gaseous CH2FCN, name: fluoroacetonitrile by binary-encounter-Bethe (BEB) theory on Hartree-Fock orbitals with an ωB97M-V threshold (remark: not checked against measurements; its ionization threshold is unsure) => total electron-impact ionization cross section at 200 eV 5.15 Å², total electron-impact ionization cross section at 500 eV 3.23 Å², total electron-impact ionization cross section at 1000 eV 2.01 Å²